NbMoAgAl5 [Pmm2] by DFT (PBEsol) (remark: without LO-TO splitting) => top zone-centre optical mode 375 1/cm